Computed values

DD-RSH-CAM run on MgO, nitrogen in an interstitial position (N_i) (remark: the guest may have taken a host atom's site) finished: distance from the N atom to its nearest neighbour, Mg (charge -3) = 1.97 Å